HSE06 at r2SCAN's lattice predicts that Hf on Y's site next to Si on Y's site in cubic Y2O3 (space group Ia-3) (charge 0, C1 symmetry, local vibrational mode: the highest of 3) (remark: its lab check passed, but had no case like this) has a harmonic frequency of 762 cm-1. r2SCAN ΔSCF on r2SCAN+rVV10 geometries predicts that an O atom (in C9H21O3Ti; bonded to C and Ti) of reacted Ti(OiPr)4 (split into C9H21O3Ti (on O and Zr) and C3H7O (on Zr)) on clean m-ZrO2(-111) (adsorbed at an areal density of 0.56/nm²) (remark: not checked against measurements; other products may be lower) has an O 1s core-level shift (CLS) vs. O bonded to C and Ti in gas-phase Ti(OiPr)4 of 0.17 eV, an initial-state part of the O 1s shift (relative to O bonded to C and Ti in gaseous Ti(OiPr)4) of 1.31 eV and a final-state (screening) part of the O 1s shift (relative to O bonded to C and Ti in gaseous Ti(OiPr)4) of -1.14 eV.